DFT results

[WC] MnRu2Al3 [P4/mmm]: V/N = 13.2 Å³ per atom
[DFT-HSE06] Hf₄Ru₅In [P4/mmm] (remark: without LO-TO splitting): highest-frequency Γ mode without LO–TO splitting = 235 cm^-1